First-principles data

crystal  symmetry  system  theory  remark  result
Cs2GeCl5Br  I4mm  Te_{Br}, 1 in 4  DFT (PBEsol)  -  net spin magnetic moment per cell 1 Bohr magnetons; largest atomic spin magnetic moment 0.460 Bohr magnetons
BiNiF6  R-3  Mn_{Ni}, 1 in 4  DFT (PBEsol)  doubtful  net spin magnetic moment per cell 7.017 Bohr magnetons
Al4N3P  Pm  neutral F_{i}, 32-atom cell  AM05  doubtful  net spin magnetic moment per cell 0.027 Bohr magnetons; largest atomic spin magnetic moment 0.003 Bohr magnetons
Ba3Sn2O7  I4/mmm  In_{Sn}, 1 in 4  r2SCAN meta-GGA  -  net spin magnetic moment per cell 1 Bohr magnetons; largest atomic spin magnetic moment 0.174 Bohr magnetons
Ba2LaRuO6  R-3  Lu_{Ba}, 1 in 6  OFR2  not the ground state  net spin magnetic moment per cell 8 Bohr magnetons; largest atomic spin magnetic moment 1.838 Bohr magnetons
Mg5Ni3O8  R-3m  neutral V_{O} (next to 4 Mg and 2 Ni), 32-atom cell  BEEF-vdW  doubtful: the moment doesn't fit the electron count, so bands are partly filled on this k-mesh  net spin magnetic moment per cell 10.12 Bohr magnetons; largest atomic spin magnetic moment 1.549 Bohr magnetons
LaAsS  Pnma  neutral As_{S}, 48-atom cell  r2SCAN meta-GGA  -  net spin magnetic moment per cell 1 Bohr magnetons; largest atomic spin magnetic moment 0.439 Bohr magnetons
CrF5 (chromium pentafluoride)  Pbcm  Ta_{Cr}, 1 in 4  r2SCAN+rVV10  -  net spin magnetic moment per cell 3 Bohr magnetons; largest atomic spin magnetic moment 0.879 Bohr magnetons
K3AlO3  C2/m  Pb_{Al}, 1 in 4  DFT-LDA  -  net spin magnetic moment per cell 1 Bohr magnetons; largest atomic spin magnetic moment 0.142 Bohr magnetons
lithium niobate-type magnesium titanate  -  W_{Ti}, 1 in 8  TPSS  -  net spin magnetic moment per cell 2 Bohr magnetons; largest atomic spin magnetic moment 1.082 Bohr magnetons
MgIn2GeN4  I-42m  Cu_{Mg}, 1 in 5  r2SCAN+rVV10  -  net spin magnetic moment per cell 1 Bohr magnetons; largest atomic spin magnetic moment 0.531 Bohr magnetons
gamma-InSe  R3m  Li substituting for Se (site 1 of 2), 1 in 14  HSE06 hybrid DFT  doubtful  net spin magnetic moment per cell 0.250 Bohr magnetons; largest atomic spin magnetic moment 0.022 Bohr magnetons
Y3VO7  C222_1  neutral v_{O} (site 1 of 5), 44-atom cell  WC  -  net spin magnetic moment per cell 2 Bohr magnetons; largest atomic spin magnetic moment 0.831 Bohr magnetons
CsLi2YBr6  P1  neutral V_{Br} (site 6 of 6), 30-atom cell  r2SCAN+D3(BJ)  -  net spin magnetic moment per cell 1 Bohr magnetons; largest atomic spin magnetic moment 0.171 Bohr magnetons
BaMnS2O8  P321  neutral O vacancy (4-fold site), 36-atom cell  DFT (PBEsol)  -  net spin magnetic moment per cell 15 Bohr magnetons; largest atomic spin magnetic moment 4.292 Bohr magnetons
Cs2ScTlI6  R-3  Se substituting for I, 1 in 18  TPSS  -  net spin magnetic moment per cell 1 Bohr magnetons; largest atomic spin magnetic moment 0.335 Bohr magnetons
InGa2Al3P6  P3m1  neutral Ga_{P} (next to 4 Ga), 48-atom cell  WC  doubtful  net spin magnetic moment per cell 0.000 Bohr magnetons
WMo3SSe7  P3m1  Bi substituting for Mo (site 1 of 3), 1 in 12  rVV10  doubtful: the moment doesn't fit the electron count, so bands are partly filled on this k-mesh  net spin magnetic moment per cell 1.141 Bohr magnetons; largest atomic spin magnetic moment 0.113 Bohr magnetons
Mg2Cd3Se2Te3  I-4m2  Na substituting for Mg, 1 in 6  PBEsol+D3(BJ)  doubtful  net spin magnetic moment per cell 0.011 Bohr magnetons; largest atomic spin magnetic moment 0.003 Bohr magnetons
Hf3Si3N8  C2  neutral V_{N} (site 4 of 4), 28-atom cell  r2SCAN meta-GGA  -  net spin magnetic moment per cell 1 Bohr magnetons; largest atomic spin magnetic moment 0.357 Bohr magnetons
ZnIn2S2Se2  P1  As_{S} (site 2 of 2), 1 in 10  TM  -  net spin magnetic moment per cell 1 Bohr magnetons; largest atomic spin magnetic moment 0.334 Bohr magnetons
MgLa2MnO6  R-3  Cu substituting for Mg, 1 in 4  r2SCAN+rVV10  -  net spin magnetic moment per cell 13 Bohr magnetons; largest atomic spin magnetic moment 2.588 Bohr magnetons
γ-nickel orthosilicate  -  As_{Si}, 1 in 8  DFT (PBEsol)  -  net spin magnetic moment per cell 31 Bohr magnetons; largest atomic spin magnetic moment 1.576 Bohr magnetons
eldfellite (NaFeS2O8)  -  neutral V_{S}, 36-atom cell  DFT (PBEsol)  not the ground state  net spin magnetic moment per cell 15 Bohr magnetons; largest atomic spin magnetic moment 3.887 Bohr magnetons